{"compound": "lanthanum titanium rhodium germanide (La₂TiRh₃Ge₄)", "space_group": "P4̄m2, #115", "method": "r²SCAN", "shortest Rh–Ge bond length [Å]": 2.48, "shortest Ti–Ge bond length [Å]": 2.60, "shortest La–Ge bond length [Å]": 3.26}
{"compound": "W₂Sc₄Si₃C₃", "space_group": "C2/c, #15", "method": "r²SCAN", "shortest W–C bond length [Å]": 2.07, "shortest Sc–C bond length [Å]": 2.28, "Si–Si nearest-neighbor distance [Å]": 2.49}